crystal  space group  case  theory  remark  result
Ti6PdIn  Pm-3  -  HSE06  -  density of states within about 0.4 eV of the Fermi level 0.715 states/eV per atom
Li<sub>2</sub>RaGeTe<sub>3</sub>Se  Cm, #8  -  HSE06  -  density 5.081 g/cm³; mean distance to the nearest neighbour 2.658 Å; lattice constant a 9.098 Å; lattice constant b 10.67 Å; lattice constant c 6.864 Å; β of the conventional cell 130.5 °
ordered In<sub>0.75</sub>Al<sub>0.25</sub>As  P3m1, #156  neutral In antisite on the Al site, supercell size: 32 atoms, reference: pure elements  r²SCAN+rVV10  -  formation energy 0.32 eV
MnFe<sub>4</sub>PtNi<sub>2</sub>  Cm, #8  -  PET-OMat-S (machine-learned potential)  -  shear modulus (Hill average) 52.38 GPa; Young's modulus (Hill average) 142.3 GPa; Poisson's ratio (Hill average) 0.358; longitudinal speed of sound in a polycrystal 4.906 km/s; transverse speed of sound in a polycrystal 2.308 km/s; elastic Debye temperature 333.5 K
Co<sub>3</sub>Si (010)  Cmcm, #63  7.3 Å thin film  r2SCAN  doubtful: it includes the strain energy of another functional's geometry  surface energy 2.35 J/m2
rocksalt zirconium mononitride  -  Pt replacing Zr, site fraction 1/27  rev-vdW-DF2  -  density of states within about 0.4 eV of the Fermi level 0.292 states/eV per atom
Ca<sub>6</sub>ZnAl  C2/m, #12  -  PBEsol  -  density of states within about 0.4 eV of the Fermi level 0.868 states/eV per atom
La<sub>2</sub>RhAu<sub>3</sub>Zn<sub>4</sub>  P-4m2, #115  neutral Zn antisite on the Au site (4-fold site), supercell size: 30 atoms, reference: pure elements  r2SCAN  -  formation energy 0.51 eV
YLu3S4Te2  C2  -  r2SCAN  -  mean electron effective mass 0.37 m_e
Ba4Au2O  I4/mmm  -  r2SCAN  -  formation energy -1.23 eV/atom
PH4I  P4/nmm  sheet, 3 layers  r²SCAN+D3(BJ)  -  ionization energy 6.97 eV
GdAgCu4  F-43m  neutral Ag-on-Cu antisite, 24-atom cell  HSE06  -  density of states within about 0.4 eV of the Fermi level 0.364 states/eV per atom; spin polarisation near the Fermi level -12.60 %; net spin moment of the cell 29.85 μB; largest spin moment on one atom 7.140 μB